Within HISS, tetragonal NiTi2 in I4/mmm, no. 139 (+2.4% biaxial (001) strain at constant perpendicular cell length) is found to have a density of states within about 0.2 eV of the Fermi level of 0.528 states/eV per atom, a mean Fermi velocity of 5.059 10⁵ m/s, an energy relative to the unstrained cell of 18.08 meV/atom and a mean in-plane stress, positive in tension of 8.067 GPa.
rhombohedral Cu2NiSr in R-3m, no. 166 was studied in mBEEF, where its density of states within about 0.2 eV of the Fermi level equals 0.459 states/eV per atom and its mean Fermi velocity equals 5.243 10⁵ m/s.
orthorhombic ordered Sn0.25Si0.75 in Cmcm, no. 63 was studied in AM05, where its density of states within about 0.2 eV of the Fermi level equals 0.179 states/eV per atom.
Within HISS, tetragonal BaP2Rh2 in I4/mmm, no. 139 is found to have a density of states within about 0.2 eV of the Fermi level of 0.378 states/eV per atom.
monoclinic IrPt2V3 in C2/m, no. 12 was studied in DFT-PBEsol, where its density of states within about 0.2 eV of the Fermi level equals 0.736 states/eV per atom, its shear modulus (Hill average) equals 154.9 GPa, its Young's modulus (Hill average) equals 392.8 GPa, its Poisson's ratio (Hill average) equals 0.268, its longitudinal speed of sound in a polycrystal equals 5.723 km/s and its transverse speed of sound in a polycrystal equals 3.224 km/s.
orthorhombic ordered Ti0.5Hf0.5Ga0.5Al0.5 in Pmmm, no. 47 was studied in DFT-HSE06, where its density of states within about 0.2 eV of the Fermi level equals 0.500 states/eV per atom, its mean Fermi velocity equals 5.749 10⁵ m/s, its shear modulus (Hill average) equals 78.14 GPa, its Young's modulus (Hill average) equals 192.5 GPa, its Poisson's ratio (Hill average) equals 0.232 and its longitudinal speed of sound in a polycrystal equals 5.354 km/s.
Within DFT-r2SCAN, tetragonal Cu2InPt2Sn in I4mm, no. 107 is found to have a density of states within about 0.2 eV of the Fermi level of 0.335 states/eV per atom.
Ta2GaC in R-3m was studied in r2SCAN+D3(BJ), where its density of states within about 0.2 eV of the Fermi level equals 0.452 states/eV per atom and its mean Fermi velocity equals 5.303 10⁵ m/s.
Within AM05, Au5Pb in R32 is found to have a density of states within about 0.2 eV of the Fermi level of 0.280 states/eV per atom.
Within DFT-HSE06, cubic Cu2InTa in Fm-3m, no. 225 (biaxial ε_∥ = +1%, (110) plane) is found to have a density of states within about 0.2 eV of the Fermi level of 0.366 states/eV per atom, a mean Fermi velocity of 4.684 10⁵ m/s, an energy relative to the unstrained cell of 2.337 meV/atom and a mean in-plane stress, positive in tension of 2.345 GPa.
AuAsTe4 in C2/m (+0.75% uniaxial strain along [100]) was studied in WC, where its density of states within about 0.2 eV of the Fermi level equals 0.508 states/eV per atom, its energy relative to the unstrained cell equals 0.175 meV/atom and its uniaxial stress, positive in tension equals 0.246 GPa.
ScHf5 in P-62m was studied in DFT-PBEsol, where its density of states within about 0.2 eV of the Fermi level equals 0.662 states/eV per atom.
Within DFT-PBEsol, Sc2Ni2Si in Immm is found to have a density of states within about 0.2 eV of the Fermi level of 0.801 states/eV per atom.
Within DFT-PBEsol, tetragonal FeTa5 in P4/mmm, no. 123 (biaxial ε_∥ = +2.4%, (100) plane) is found to have a density of states within about 0.2 eV of the Fermi level of 0.866 states/eV per atom, a spin polarisation near the Fermi level of 6.49 %, a largest spin moment on one atom of 0.840 μB, an energy relative to the unstrained cell of 15.66 meV/atom and a mean in-plane stress, positive in tension of 5.885 GPa.
Within LDA (VWN), tetragonal CdPtW in P4/nmm, no. 129 is found to have a density of states within about 0.2 eV of the Fermi level of 0.445 states/eV per atom.
B2 CoHf in Pm-3m, no. 221 was studied in WC (remark: not the ground state), where its density of states within about 0.2 eV of the Fermi level equals 0.876 states/eV per atom, its mean Fermi velocity equals 3.707 10⁵ m/s, its spin polarisation near the Fermi level equals -1.04 % and its largest spin moment on one atom equals 0.989 μB.